r2SCAN+rVV10 predicts that fcc iron has a density of states within about 0.4 eV of the Fermi energy of 0.862 states/eV per atom, a degree of spin polarisation around E$_F$ of -65.78 % and a highest spin moment of any atom of 2.912 μB. When it is measured, the ordered moment is 0.7 μB (γ, for Fe, neutron diffraction). MACE-MPA-0 (machine-learned potential) predicts that Zn$_3$Hg$_2$CdTe$_6$ (P31m) has an enthalpy of formation of -0.37 eV atom⁻¹. PBEsol+D3(BJ) predicts that the ZnCuTe$_2$ (11$\bar{2}$0) surface (P3m1) (thickness t = 6.2 Å) has a density of states within about 0.2 eV of the Fermi energy of 0.762 states/eV per atom. r2SCAN+SOC gives a neutral Ta interstitial in Nb$_5$TaC$_3$ (R3) (36-atom supercell) (remark: doubtful: the average over energy may be far from the value at the Fermi level itself, and can even change the other way) a density of states within about 0.4 eV of the Fermi energy of 0.392 states/eV per atom. hybrid DFT (HSE06) predicts that Ge replacing Ga in GaIrV$_6$ (Pm$\bar{3}$) (substituted fraction x = 1/4) has a substitution energy E$_{sub}$ of -0.53 eV. DFT (r2SCAN) predicts that neutral antisite Hf on the Al sublattice in AlHf$_4$C$_2$Te (P$\bar{6}$m2) (32-atom supercell) has an average outward breathing displacement of the defect's nearest neighbours of 0.019 angstrom and a largest displacement magnitude among host-lattice atoms of 0.107 angstrom. r2SCAN+rVV10 gives the (110) surface of CdSbO2Cl (P21/m) (9.9 Å film) an ionization potential of 6.54 eV. HSE12s predicts that the (110) surface of TaAu4 (I4/mmm) (4.1 Å film) (remark: doubtful: it includes the strain energy of another functional's geometry) has a surface energy σ of 1.37 J/m^2. PET-OMat-S (machine-learned potential) predicts that Ti replacing Ta in CoTaSi (Pnma) (substituted fraction x = 1/8) has a substitution energy E$_{sub}$ of -0.37 eV. DFT-PBEsol gives the InMo$_4$GeC$_2$ (11$\bar{2}$0) surface (P$\bar{6}$m2) (thickness t = 7.8 Å) a density of states within about 0.2 eV of the Fermi energy of 0.654 states/eV per atom. r2SCAN+D3(BJ)-ATM gives the RuVBaO$_6$ (11$\bar{2}$0) surface (P312) (thickness t = 7.7 Å) (remark: not the ground state) a calculated band gap of 0.68 eV. MACE-MPA-0 (machine-learned potential) gives Au replacing Be in Be$_2$LiNaP$_2$ (P$\bar{3}$m1) (substituted fraction x = 1/8) a substitution energy E$_{sub}$ of 1.17 eV. vdW-DF3-opt2 gives CuMnZr$_6$ (Cmmm) a density of states within about 0.4 eV of the Fermi energy of 1.050 states/eV per atom. r2SCAN+rVV10 gives a neutral O interstitial in Y3PtAl3Ge2 (P-62m) (27-atom cell) a density of states within about 0.4 eV of the Fermi energy of 0.355 states/eV per atom. DFT (r2SCAN) gives Rh$_{10}$Nb$_2$ScZr$_{11}$ (Cm) a unit-cell edge length a of 8.142 angstrom, a unit-cell edge length b of 13.80 angstrom and a c-axis lattice parameter of 8.141 angstrom. HSEsol predicts that the vanadium sesquioxide (1 0 0) surface (C2/m) (thickness t = 19.9 Å) has a calculated band gap of 0.00 eV. As measured, bulk V2O3 (phase not stated) has a band gap of 0.6 eV (approximate, insulating phase below about 150 K). r2SCAN+SOC gives the (100) surface of Ag2Al (P4/nmm) (5.7 Å film) a density of states within about 0.2 eV of the Fermi energy of 0.293 states/eV per atom. hybrid DFT (HSE06) gives the Ti$_4$HfC$_2$N$_3$ (1 1 0) surface (I4mm) (thickness t = 4.3 Å) (remark: doubtful: it includes the strain energy of another functional's geometry) a surface energy σ of 1.66 J/m^2. r2SCAN+D3(BJ)-ATM predicts that a neutral Mo vacancy (site 6 of 6) in Mo$_{14}$VHf (Cmmm) (32-atom supercell, elemental reference states) has a defect formation enthalpy ΔH$_f$ of 3.37 eV. v2-sregTM gives a neutral Au vacancy (site 4 of 5) in AlAgAu$_{14}$ (P4/mmm) (32-atom supercell) a density of states within about 0.4 eV of the Fermi energy of 0.300 states/eV per atom. r2SCAN+SOC predicts that the BiPdMg$_2$ (1 1 0) surface (P4/mmm) (thickness t = 4.6 Å) has a WF of 3.99 eV. r2SCAN+SOC predicts that PtNi$_3$La$_2$Ge$_4$ (C222) has a density of states within about 0.4 eV of the Fermi energy of 0.577 states/eV per atom. DFT-PBEsol gives Nb$_9$Ta$_2$ (C2/m) a density of states within about 0.4 eV of the Fermi energy of 1.381 states/eV per atom, a G$_H$ of 38.04 GPa, a modulus of elasticity (Hill average) of 106.9 GPa, a ν$_{VRH}$ of 0.405, a longitudinal sound velocity v$_l$ (polycrystalline) of 4.802 km s⁻¹ and a transverse acoustic velocity v$_T$ in polycrystalline form of 1.921 km s⁻¹. DFT (r2SCAN) gives Ca substituting for Te in Te (P3121) (11.1% Ca) a c-axis lattice parameter of 5.774 angstrom, a mean dopant–neighbour distance over the 2 closest atoms of 3.165 angstrom and a volumetric strain based on volume per atom of -2.360 %.